Q: What does HSE06 give for Be4Se3O (P-43m) (on the lattice of Be4S3O)?
A: The theoretical band gap is 2.33 eV.

Q: What does MS-B86bl give for Ti2GaAl3 (Cmmm)?
A: The near-Fermi-level density of states (DOS, window half-width ≈ 0.2 eV) is 0.410 states/eV per atom.